{"compound": "diamond cubic Si", "space_group": "Fd-3m", "system": "Al on Si's site next to Te on Si's site, in its lowest form at each charge", "method": "HSE06 hybrid DFT", "remark": "a charge isn't stable at this strain", "ΔEf at -2% biaxial strain in the (001) plane, lowest-energy defect orientation, q = 0 [meV]": 199, "ΔEf at +2% biaxial strain in the (001) plane, lowest-energy defect orientation, q = 0 [meV]": -306}